Simulation summary

Formula & Functional & Remark & Result \\
\hline
hexagonal tantalum diboride (10$\bar{1}$1) contact on titanium dioxide (100) [P4$_{2}$/mnm] & r²SCAN+rVV10 with HSE06 band edges & this method failed a lab check: a barrier's change between two metals on one substrate & electron Schottky barrier 0.45 eV; hole Schottky barrier 2.92 eV \\
Hg$_{0.5}$Zn$_{0.375}$Mg$_{0.125}$S/ZnMgS (Zn content 56.25%) heterojunction, (001) orientation, at the in-plane lattice constant of GaAs & HSE06 + spin-orbit coupling & - & conduction band offset (Zn$_{0.5625}$Mg$_{0.4375}$S relative to Hg$_{0.5}$Zn$_{0.375}$Mg$_{0.125}$S) 1.418 eV; valence band offset (Hg$_{0.5}$Zn$_{0.375}$Mg$_{0.125}$S relative to Zn$_{0.5625}$Mg$_{0.4375}$S) 0.468 eV; calculated band gap of Hg$_{0.5}$Zn$_{0.375}$Mg$_{0.125}$S 1.692 eV; calculated band gap of Zn$_{0.5625}$Mg$_{0.4375}$S 3.578 eV \\